Crystal	Symmetry	Case	Theory	Remark	Result
AgCu5Sn2	Pmm2	+0.8% biaxial strain in the (001) plane	r²SCAN	doubtful: the k-mesh, or the interpolation on it, may be too coarse	strain energy per atom 0.979 meV per atom
GaBNP	P-6m2	-1.2% biaxial strain in the (0001) plane	PBE+D3(BJ)	-	strain energy per atom 8.107 meV per atom; average in-plane normal stress (+ tensile, − compressive) -7.340 GPa
Ba2LiScO4	P4/mmm	+1% biaxial strain in the (001) plane, other dimensions held	PBEsol	doubtful	strain energy per atom 1.997 meV per atom
monoclinic In7AlN8	Pm, #6	-1% (001) biaxial strain	PET-OMAD-S (machine-learned potential)	-	strain energy per atom 2.431 meV per atom; average in-plane normal stress (+ tensile, − compressive) -2.630 GPa
MgSiO3	R3c	-2.4% uniaxial strain along [1-100], other dimensions held	PBE+D3(BJ)	-	strain energy per atom 7.592 meV per atom; axial stress under uniaxial loading (tensile positive) -12.13 GPa
ScGa3O6	Cm	+1% biaxial strain in the (001) plane	PET-OMat-S+D3(BJ) (machine-learned potential)	-	strain energy per atom 2.184 meV per atom; average in-plane normal stress (+ tensile, − compressive) 3.054 GPa
Pd2SnGe	Pmn21	-3% uniaxial strain along [100]	PET-OMat-S (machine-learned potential)	-	strain energy per atom 2.044 meV per atom; axial stress under uniaxial loading (tensile positive) -1.201 GPa
hexagonal TaMoCo6	P-6m2, #187	(0001) plane strained biaxially by -2.25%, remaining dimensions unchanged	EAM (force field)	-	strain energy per atom 18.65 meV per atom; average in-plane normal stress (+ tensile, − compressive) -11.65 GPa
Hf2NbTi2C5	R3m	+0.75% biaxial strain in the (0001) plane	MACE-MPA-0 (machine-learned potential)	-	strain energy per atom 2.133 meV per atom; average in-plane normal stress (+ tensile, − compressive) 3.952 GPa
perovskite KMgF3	-	+3% (001) biaxial strain	PBEsol	-	strain energy per atom 9.501 meV per atom; average in-plane normal stress (+ tensile, − compressive) 3.984 GPa
In2Ga3Sb5	R3m	-2% biaxial strain in the (0001) plane	PBE	-	strain energy per atom 7.578 meV per atom; average in-plane normal stress (+ tensile, − compressive) -1.902 GPa
rhombohedral LiAgF2	R-3m, #166	uniaxial [1-100] strain of -3%	MACE-MPA-0 (machine-learned potential)	-	strain energy per atom 2.954 meV per atom; axial stress under uniaxial loading (tensile positive) -2.539 GPa